Simulation summary

## Pd2AuCu2 in C2/m, monoclinic, (001)-oriented surface, 8.6-Å-thick slab
r2SCAN meta-GGA results
surface energy: 1.71 J/m²

## NiCu2 in P-3m1, trigonal, (0001)-oriented surface, 12.2-Å-thick slab
DFT (PBEsol) results
surface energy: 1.75 J/m²

## Ba3RuN3 in P63/m, hexagonal, (0001)-oriented surface, 5.5-Å-thick slab
r2SCAN meta-GGA results
surface energy: 0.53 J/m²

## monoclinic Na3ScF6, (001)-oriented surface, 4.1-Å-thick slab
r2SCAN meta-GGA results
surface energy: 0.53 J/m²

## B2 VRu in Pm-3m, (110) surface, 16.8 Å film
DFT (PBEsol) results
surface energy: 2.60 J/m²

## RuNi4 in I4/m, tetragonal, (110)-oriented surface, 11.9-Å-thick slab
BLYP results
remark: doubtful: it includes the strain energy of another functional's geometry
surface energy: 1.69 J/m²

## Au5Al in P-62m, (10-10) surface, 12.9 Å film
HSE12s results
remark: doubtful: it includes the strain energy of another functional's geometry
surface energy: 0.95 J/m²

## TaRh2Zn in I4/mmm, tetragonal, (100)-oriented surface, 8.1-Å-thick slab
PET-MAD-S 1.6 (machine-learned potential) results
surface energy: 2.35 J/m²